Simulation summary

Formula	Symmetry	Case	Theory	Remark	Result
Nb_Mo substitutional defect in amorphous Mo$_{2}$C	-	avg. over sites	DFT-r2SCAN	a learned potential made the glass	Q$_{B}$(Nb) 1.05 e; Bader volume of Nb 13.2 Å3; atomic magnetic moment of Nb 0 μ_B; first-neighbour distance of the Nb atom 2.21 Å
Al1 Ru1	Pm$\bar{3}$m, no. 221	Nb dopant on a Ru site	DFT-r2SCAN	-	net Bader charge of niobium 0.81 e; Nb magnetic moment 0 μ_B; Ω$_{rel}$ 7.2 Å3; shortest Nb-Al interatomic distance 2.76 Å; shortest Nb-Ru interatomic distance 2.82 Å
Pd2Si	P-62m	interstitial Nb	DFT-r2SCAN	-	net Bader charge of niobium 1.22 e; Nb magnetic moment 0 μ_B; Ω$_{rel}$ 21.0 Å3; shortest Nb-Pd interatomic distance 2.53 Å; shortest Nb-Si interatomic distance 2.57 Å
NiSi2	Fm-3m	Nb on Ni's site	DFT-r2SCAN	-	net Bader charge of niobium 0.54 e; Nb magnetic moment 0.58 μ_B; Ω$_{rel}$ 15.8 Å3; shortest Nb-Si interatomic distance 2.49 Å